Simulation summary

PBEsol on HSE06 geometries gives an O vacancy with 2 N in place of 2 O beside it (charge +2; 0.6 Å into the amorphous In2O3 from the interface; nearest its centre are Hf at 1.5 Å, N at 1.9 Å and N at 1.9 Å) in a stack of amorphous HfO2 on amorphous In2O3 (remark: atoms' shifts narrowly missed their lab check; one small model of the interface; includes a wider rearrangement of the stack) a defect-induced O 1s core-level binding-energy shift without final-state effects, for an individual atom 4.5 Å from the defect centre of 0.27 eV.

optB88-vdW on rev-vdW-DF2 geometries predicts that an ordered monolayer of the carboxylic acid C13H26O2 (R-COOH → RCOO* + ½ H2, R = dodecyl) on bare (111)-oriented aluminum surface (remark: not checked against measurements; a thicker slab binds a little more weakly; a small difference, which magnifies errors) has an energy change per molecule added on taking the packing density from 3.63 to 4.15 per nm² (negative if energy is released) of -3.4 eV and an energy change per molecule added on taking the packing density from 4.15 to 4.84 per nm² (negative if energy is released) of -3.1 eV.